At the DFT-HSE06 level, a Ge-on-Ga substitution (GeGa) in AlGaSb2 [P-4m2, #115] (ordered alloy) (remark: this method missed its lab check) shows a most positive stable charge of 1 e and a lowest value of q among the stable charge states of 0.00 e.